Calculated properties

rhombohedral ScVAs2 [R-3m], -1.6% (0001) biaxial strain by DFT (PBE) => N(E) within ~0.2 eV of E_F 0.939 states/eV per atom, Fermi-surface average of v_F 1.999 10⁵ m/s, DOS spin polarization near E_F 77.20 %, largest local magnetic moment (spin contribution) 1.769 μ_B
trigonal ordered Si0.5Sn0.5 [P3m1] by DFT-LDA => N(E) within ~0.2 eV of E_F 0.167 states/eV per atom
Hf2TiTaSi4 [Pmmm], at 12 GPa by DFT (PBEsol) => N(E) within ~0.2 eV of E_F 0.482 states/eV per atom
monoclinic Ge4Si3C [Cm], -3.6% biaxial strain parallel to (001), zero out-of-plane strain by GFN1-xTB (tight binding) => N(E) within ~0.2 eV of E_F 0.186 states/eV per atom, ΔE vs. the undeformed cell 32.52 meV per atom, average of the two in-plane principal stresses (tension taken as positive) -7.463 GPa
cubic elemental iron (Fe) [Fm-3m] by DFT (PBEsol) (remark: doubtful) => N(E) within ~0.2 eV of E_F 1.630 states/eV per atom, Fermi-surface average of v_F 3.737 10⁵ m/s
orthorhombic Ni2AuAg [Pmm2] by DFT (PBE) => N(E) within ~0.2 eV of E_F 1.161 states/eV per atom, Fermi-surface average of v_F 2.448 10⁵ m/s, DOS spin polarization near E_F -65.04 %, largest local magnetic moment (spin contribution) 0.437 μ_B
monoclinic ordered PdGe0.25Si0.75 [Pm], with the lattice vectors of Ni4GeSi3 by DFT (PBEsol) => N(E) within ~0.2 eV of E_F 0.183 states/eV per atom
fcc copper by TPSS => N(E) within ~0.2 eV of E_F 0.304 states/eV per atom, Fermi-surface average of v_F 10.92 10⁵ m/s
HfTe2 [P-3m1] by DFT (PBEsol) => N(E) within ~0.2 eV of E_F 0.309 states/eV per atom
D0a TaNi3, [001] axis strained uniaxially by -2.4% by DFT (PBE) => N(E) within ~0.2 eV of E_F 0.616 states/eV per atom
InSb3Te6 [R3m] by PBE+D3(BJ) (remark: doubtful) => N(E) within ~0.2 eV of E_F 0.084 states/eV per atom
cubic TaPtSi [F-43m] by DFT-LDA => N(E) within ~0.2 eV of E_F 1.162 states/eV per atom, Fermi-surface average of v_F 2.653 10⁵ m/s